Computed values

InAl7N8 [Cm], Re on In's site, an ordered alloy by G0W0 from r²SCAN + r²SCAN relaxation energies (remark: spin-orbit coupling matters here, and is left out; less sure for a partly filled d or f shell; a charge may not be stable; an unsure finite-size correction; the host's gap may be too narrow; not converged with the cell's size; not checked against measurements) → transition level above valence band (+4/+3) 0.25 eV
As substitutional at the Se site of freestanding single-layer GaSe by hybrid DFT (HSE06) (remark: a charge is only barely stable; such values missed their lab check) → transition level above valence band (+1/0) 0.03 eV, transition level below conduction band (+1/0) 2.82 eV, transition level relative to the vacuum level (+1/0) -6.28 eV
Ir_i in amorphous Zn$_2$SiO$_4$, mean over cells' lowest sites by HSE06 on r²SCAN geometries (remark: not checked against measurements; a learned potential made the glass) → transition level above valence band (+3/+2) 1.74 eV, transition level above valence band (+2/+1) 2.34 eV, transition level above valence band (+1/-1) 3.48 eV
baddeleyite-type hafnium dioxide, Ca–N defect pair ($\mathrm{Ca_{Hf}}$–$\mathrm{N_{O}}$), in its lowest form at each charge by hybrid DFT (HSE06) (remark: its two charges lie on unlike sites or axes; not checked against measurements) → transition level above valence band (+2/+1) 1.73 eV, pressure coefficient of the transition level's height above the valence band (+2/+1) 2 meV/GPa, pressure coefficient of the transition level's depth below the conduction band (+2/+1) -1 meV/GPa
BiSbTe$_3$ [P2/m, no. 10], H-for-Te substitution ($\mathrm{H_{Te}}$), an ordered alloy, on the 2n site with 1 Sb + 2 Bi neighbours at a mean 3.04 Å by r²SCAN+rVV10 with HSE06 band edges (remark: an unsure finite-size correction; a lower state may be missing; spin-orbit coupling matters here, and is left out; a charge may not be stable; this method missed its lab check) → transition level above valence band (+1/-1) 0.40 eV, transition level below conduction band (+1/-1) 0.21 eV
ordered Mg$_{0.25}$Zn$_{0.75}$Se [P$\bar{4}$3m, no. 215], Ru-for-Zn substitution ($\mathrm{Ru_{Zn}}$), an ordered alloy by hybrid DFT (HSE06) (remark: less sure for a partly filled d or f shell; the host's gap may be too narrow) → transition level above valence band (+2/+1) 0.41 eV, transition level below conduction band (+2/+1) 2.23 eV, transition level above valence band (+1/0) 0.83 eV, transition level below conduction band (+1/0) 1.81 eV, transition level above valence band (0/-1) 2.06 eV, transition level below conduction band (0/-1) 0.58 eV
anatase titania [I4$_1$/amd, no. 141], Sc-for-Ti substitution ($\mathrm{Sc_{Ti}}$), net spin 1 μB at charge 0 and 0 μB at charge -1 by DD-r²SCAN (remark: the same atoms are lower as another defect; the host itself traps this carrier about as well) → transition level above valence band (0/-1) 0.99 eV, transition level below conduction band (0/-1) 2.98 eV
ordered Ga$_{0.25}$Al$_{0.75}$P [P$\bar{4}$3m, no. 215], vanadium-for-Al substitution, an ordered alloy by DD-RSH-CAM (remark: less sure for a partly filled d or f shell; this method missed its lab check) → transition level above valence band (0/-1) 1.93 eV, transition level below conduction band (0/-1) 0.53 eV
ordered Mg$_{0.75}$Cd$_{0.25}$Te [P$\bar{4}$3m, no. 215], interstitial Ti ($\mathrm{Ti_{i}}$), an ordered alloy by r²SCAN+rVV10 with HSE06 band edges (remark: a lower state may be missing; spin-orbit coupling matters here, and is left out; less sure for a partly filled d or f shell; a charge may not be stable; an unsure finite-size correction; the host's gap may be too narrow) → transition level above valence band (+3/+2) 0.20 eV, transition level below conduction band (+3/+2) 2.56 eV
α-aluminium oxide [R$\bar{3}$c, no. 167], Ca–vacancy defect pair ($\mathrm{Ca_{Al}}$–$\mathrm{V_{O}}$), in its lowest form at each charge by DD-r²SCAN (remark: not checked against measurements) → transition level above valence band (0/-1) 6.21 eV, pressure coefficient of the transition level's height above the valence band (0/-1) 5 meV/GPa, pressure coefficient of the transition level's depth below the conduction band (0/-1) 45 meV/GPa
α-calcium fluoride, F self-interstitial ($\mathrm{F_{i}}$), net spin 0 μB at charge +1 and 1 μB at charge 0 by DD-r²SCAN (remark: the spin is unsure; may be a broken-symmetry spin state) → transition level above valence band (+1/0) 2.59 eV, transition level below conduction band (+1/0) 10.17 eV
rock-salt lead(II) selenide, interstitial H ($\mathrm{H_{i}}$) by r²SCAN+rVV10 with HSE06 band edges (remark: a charge may not be stable; spin-orbit coupling matters here, and is left out; this method missed its lab check) → transition level above valence band (+1/-1) 0.61 eV, transition level below conduction band (+1/-1) 0.11 eV
zinc(II) oxide, P-for-O substitution ($\mathrm{P_{O}}$), net spin 1 μB at charge 0 and 0 μB at charge -1 by DD-r²SCAN → transition level above valence band (0/-1) 2.25 eV, transition level below conduction band (0/-1) 1.10 eV; vs measured: ZnO (P63mc): defect level above the valence band 130 meV (for P, acceptor, P on O site), defect level above the valence band 123 meV (for P, acceptor, photoluminescence)
tetragonal barium titanium oxide [P4mm, no. 99], Ag-for-Ti substitution ($\mathrm{Ag_{Ti}}$) by hybrid DFT (HSE06) (remark: the perfect host is probably unstable at 0 K; less sure for a partly filled d or f shell; a charge may not be stable; the host's gap is unsure) → transition level above valence band (+1/0) 0.38 eV, transition level below conduction band (+1/0) 2.97 eV, transition level above valence band (0/-1) 0.44 eV, transition level below conduction band (0/-1) 2.90 eV
vanadium on Mo's site beside O on Te's site in free-standing monolayer 2H-MoTe2 by r²SCAN+rVV10 + spin-orbit coupling (remark: such values missed their lab check) → transition level above valence band (-1/-2) 1.66 eV, transition level below conduction band (-1/-2) -0.63 eV, transition level relative to the vacuum level (-1/-2) -3.28 eV
c-indium sesquioxide, Mg–vacancy defect pair ($\mathrm{Mg_{In}}$–$\mathrm{V_{In}}$), on the In site with 6 O neighbours at a mean 2.18 Å and the In site with 6 O neighbours at a mean 2.19 Å, net spin 0 μB at charge -2 and 1 μB at charge -3, in a metastable form at charge -2 by DFT (r2SCAN) (remark: one charge is never the lowest (negative U); the pair isn't bound at some charges; this method missed its lab check) → transition level above valence band (-2/-3) 1.24 eV, transition level below conduction band (-2/-3) 0.43 eV
cubic lanthanum(III) oxide [Ia$\bar{3}$, no. 206], B-for-O substitution ($\mathrm{B_{O}}$) by G0W0 from r²SCAN + r²SCAN relaxation energies (remark: r2SCAN misplaces the host's 4f levels; the host's gap may be too narrow; not converged with the cell's size; not checked against measurements) → transition level above valence band (0/-1) 4.40 eV
ordered Hf$_{0.5}$Zr$_{0.5}$O$_2$ [P2$_1$, no. 4], Se-for-O substitution ($\mathrm{Se_{O}}$), an ordered alloy, on the 2a site with 2 Zr + 1 Hf + 1 O neighbours at a mean 2.21 Å by DD-RSH-CAM → transition level above valence band (+4/+2) 1.98 eV, transition level below conduction band (+4/+2) 4.75 eV, transition level above valence band (+2/0) 2.77 eV, transition level below conduction band (+2/0) 3.95 eV
As_Se defect in a free-standing 1T-SnSe$_2$ monolayer by dielectric-dependent range-separated hybrid r²SCAN (remark: the same atoms are lower as another defect; one charge is never the lowest in HSE06 (negative U); such values missed their lab check) → transition level above valence band (+1/0) 1.36 eV, transition level below conduction band (+1/0) 1.00 eV, transition level relative to the vacuum level (+1/0) -5.68 eV
4H-silicon carbide, N–vacancy defect pair ($\mathrm{N_{C}}$–$\mathrm{V_{C}}$), on the hexagonal site of C and the quasi-cubic site of C, net spin 1 μB at charge 0 and 0 μB at charge -1 by HISS (remark: this method missed its lab check) → transition level above valence band (0/-1) 2.43 eV, transition level below conduction band (0/-1) 1.25 eV
sinoite (disilicon dinitride oxide), N–vacancy defect pair ($\mathrm{N_{O}}$–$\mathrm{V_{O}}$), in its lowest form at each charge by DFT (r2SCAN) (remark: its two charges lie on unlike sites or axes; not checked against measurements) → transition level above valence band (+1/0) 1.17 eV, pressure coefficient of the transition level's height above the valence band (+1/0) -85 meV/GPa, pressure coefficient of the transition level's depth below the conduction band (+1/0) 151 meV/GPa
ferroelectric lithium tantalate [R3c, no. 161], Pt-for-Li substitution ($\mathrm{Pt_{Li}}$) by DD-RSH-CAM (remark: spin-orbit coupling matters here, and is left out; less sure for a partly filled d or f shell; a charge may not be stable) → transition level above valence band (+3/+2) 3.90 eV, transition level below conduction band (+3/+2) 2.64 eV, transition level above valence band (+2/+1) 3.94 eV, transition level below conduction band (+2/+1) 2.60 eV
boron nitride [F$\bar{4}$3m, no. 216], interstitial Ta ($\mathrm{Ta_{i}}$) by G0W0 from r²SCAN + r²SCAN relaxation energies (remark: a lower state may be missing; spin-orbit coupling matters here, and is left out; less sure for a partly filled d or f shell; an unsure finite-size correction; the host's gap may be too narrow; the guest may have taken a host atom's site; not converged with the cell's size; not checked against measurements) → transition level above valence band (+5/+3) 0.71 eV
IGZO [P2/m, no. 10], W–Zn defect pair ($\mathrm{W_{In}}$–$\mathrm{Zn_{Ga}}$), with its cations ordered, on the In site with 6 O neighbours at a mean 2.19 Å, net spin 1 μB at charge +1 and 2 μB at charge 0, in a metastable form at charge +1 by DD-r²SCAN → transition level above valence band (+1/0) 3.34 eV, transition level below conduction band (+1/0) 0.74 eV
Dy2O3 [Ia-3], interstitial Ar by DD-RSH-CAM (remark: the carriers may be the host's own; a lower state may be missing; a charge may not be stable; the host's gap may be too wide; this method missed its lab check; 4f levels left out) → transition level above valence band (-1/-2) 6.51 eV, transition level below conduction band (-1/-2) 0.22 eV
zinc-blende BP [F-43m], Se on P's site by HSE06 + a hydrogenic model with r²SCAN's band mass (remark: this method missed its lab check) → transition level above valence band (+1/0) 1.91 eV, transition level below conduction band (+1/0) 0.06 eV
ordered ZnSe$_{0.25}$S$_{0.75}$ [P$\bar{4}$3m, no. 215], Bi-for-Se substitution ($\mathrm{Bi_{Se}}$), an ordered alloy by DD-RSH-CAM (remark: spin-orbit coupling matters here, and is left out; an unsure finite-size correction; this method missed its lab check) → transition level above valence band (+5/+4) 0.52 eV, transition level below conduction band (+5/+4) 3.18 eV
aluminum nitride, As-for-N substitution ($\mathrm{As_{N}}$), net spin 1 μB at charge +1 and 0 μB at charge 0 by DD-r²SCAN → transition level above valence band (+1/0) 1.70 eV, transition level below conduction band (+1/0) 4.95 eV
aluminum antimonide, interstitial Ag ($\mathrm{Ag_{i}}$) by hybrid DFT (HSE06) (remark: a lower state may be missing; the guest may have taken a host atom's site; spin-orbit coupling matters here, and is left out; less sure for a partly filled d or f shell; a charge may not be stable; this method missed its lab check) → transition level above valence band (0/-1) 1.37 eV, transition level below conduction band (0/-1) 0.39 eV
a-SiO$_2$ of ordinary density, built by bond switching, containing one interstitial W atom, mean over cells' lowest sites by DD-PBE0 on r²SCAN geometries (remark: not checked against measurements; the glass is a bond-switching model) → transition level above valence band (+3/+2) 3.11 eV
ordered GeSe$_{0.75}$S$_{0.25}$ [P$\bar{1}$, no. 2], Si-for-S substitution ($\mathrm{Si_{S}}$), an ordered alloy by hybrid DFT (HSE06) (remark: a charge may not be stable) → transition level above valence band (+2/0) 0.27 eV, transition level below conduction band (+2/0) 1.19 eV
cubic yttrium(III) oxide, Al–F defect pair ($\mathrm{Al_{Y}}$–$\mathrm{F_{O}}$), in its lowest form at each charge by DFT (r2SCAN) (remark: not checked against measurements) → transition level above valence band (+1/0) 4.19 eV, pressure coefficient of the transition level's height above the valence band (+1/0) 16 meV/GPa, pressure coefficient of the transition level's depth below the conduction band (+1/0) 11 meV/GPa